Simulation summary

Within r²SCAN, the (110) surface of nickel molybdenum oxide (NiMoO<sub>4</sub>) (Cmcm, orthorhombic) (4.7 Å film) is found to have a net spin moment of 0.33 Bohr magnetons per atom.

The (100) surface of intermetallic V<sub>2</sub>Ni<sub>3</sub> (Cmcm, orthorhombic) (19.0 Å film) was studied in HSE, where its net spin moment equals 0.82 Bohr magnetons per atom.

Within HSE12, the (110) surface of Rh2NiSn (Fm-3m) (8.6 Å film) is found to have a net spin moment of 0.54 Bohr magnetons per atom.

The (10-10) surface of intermetallic URuGa (P-62m, hexagonal) (17.4 Å film) was studied in GGA-PBEsol, where its net spin moment equals 0.51 Bohr magnetons per atom.

Within r²SCAN, the (001) surface of molybdenum tin oxide (MoSn<sub>2</sub>O<sub>6</sub>) (P4<sub>2</sub>/mnm, tetragonal) (9.7 Å film) is found to have a net spin moment of 0.00 Bohr magnetons per atom.

The (001) surface of intermetallic PtNi<sub>2</sub> (I4<sub>1</sub>/amd, tetragonal) (22.0 Å film) was studied in r²SCAN, where its net spin moment equals 0.69 Bohr magnetons per atom.

Ru2Co3 (Immm) was studied in GGA-PBEsol, where its net spin moment equals 0.83 Bohr magnetons per atom.

Within r²SCAN+rVV10, the (110) surface of intermetallic CoCu<sub>3</sub>Al<sub>4</sub> (P4/mmm, tetragonal) (8.2 Å film) is found to have a net spin moment of 0.09 Bohr magnetons per atom.

The (10-10) surface of intermetallic MoCo<sub>5</sub> (P-62m, hexagonal) (3.8 Å film) was studied in GGA-PBEsol, where its net spin moment equals 1.09 Bohr magnetons per atom.

A 2D slab of lead manganese iodide (PbMn<sub>2</sub>I<sub>6</sub>) (C2/m, monoclinic) (1 layer) was studied in LDA, where its net spin moment equals 1.11 Bohr magnetons per atom.

The (111) surface of L12 NiFe<sub>3</sub> (Pm-3m, cubic) (8.0 Å film) was studied in WC, where its net spin moment equals 2.05 Bohr magnetons per atom.

intermetallic RhCo<sub>2</sub>NiAg<sub>2</sub> (P1, triclinic) was studied in GGA-PBEsol, where its net spin moment equals 0.79 Bohr magnetons per atom.

A 2D slab of vanadium selenide (VSe<sub>2</sub>) (P6<sub>3</sub>/mmc, hexagonal) (2 layers) was studied in rVV10, where its net spin moment equals 0.28 Bohr magnetons per atom.

The (10-11) surface of CoPt4 (R-3m) (9.4 Å film) was studied in r²SCAN, where its net spin moment equals 0.72 Bohr magnetons per atom.

Within GGA-PBEsol, the (10-10) surface of manganese gallium germanide (Mn<sub>2</sub>Ga<sub>2</sub>Ge) (P-3m1, trigonal) (3.5 Å film) is found to have a net spin moment of 1.22 Bohr magnetons per atom.

The (11-20) surface of AgCuF6 (R-3) (10.5 Å film) was studied in GGA-PBEsol, where its net spin moment equals 0.02 Bohr magnetons per atom.

Within r²SCAN, BaDy2NiO5 (Immm) is found to have a net spin moment of 1.33 Bohr magnetons per atom.

RuCo4Ni2 (I4mm) was studied in PBEsol+SOC, where its net spin moment equals 0.97 Bohr magnetons per atom.

Within LDA, the (10-10) surface of lithium thallium titanium chloride (LiTl<sub>2</sub>TiCl<sub>6</sub>) (R-3, rhombohedral) (6.0 Å film) is found to have a net spin moment of 0.10 Bohr magnetons per atom.

The (11-20) surface of PtPd2Ni4 (R3m) (6.6 Å film) was studied in r²SCAN+rVV10, where its net spin moment equals 0.67 Bohr magnetons per atom.

Within HSE12, a thin (100)-oriented layer of tantalum ruthenium germanide (TaRu<sub>2</sub>Ge) (about 8 Å thick (on the ordered crystal's own axes), with Fe for the outermost Ru) is found to have a net spin moment of 0.56 Bohr magnetons per atom.

intermetallic MnRh<sub>2</sub>Al (Fm-3m, cubic) was studied in HSE, where its net spin moment equals 1.18 Bohr magnetons per atom.

Within PBEsol+U+D3(BJ), a thin (11-20)-oriented layer of gadolinium platinum phosphide (GdPtP) (about 10 Å thick, with Y for the outermost Gd) is found to have a net spin moment of 1.42 Bohr magnetons per atom.

Within r²SCAN, the (0001) surface of intermetallic VCo<sub>3</sub>Ni<sub>3</sub> (P6<sub>3</sub>/m, hexagonal) (10.0 Å film) (remark: doubtful) is found to have a net spin moment of 0.72 Bohr magnetons per atom.